Formula & System & Method & Remark & E$_B$(Mo 3d5/2) (E$_F$ = 0, calibrated to one experimental line) [eV] & E$_B$(Mo 3d5/2) − E$_B$(substrate Mo 3d5/2) [eV] & Initial-state contribution to the Mo 3d5/2 core-level shift relative to the substrate peak [eV] & ΔBE_final(Mo 3d5/2) vs. substrate peak [eV] \\
\hline
bare Mo(110) & surface Mo atom (bonded to 10 Mo, and to O of the adsorbate; 0.2 Å above the adsorbate-free surface's top heavy atom; one of 3 alike) beside intact adsorbed Hf(OEt)4, coverage 0.65 per nm² & r2SCAN ΔSCF on r2SCAN+rVV10 geometries & its lab check passed, but had no case like this & 227.96 & 0.07 & 0.23 & -0.16 \\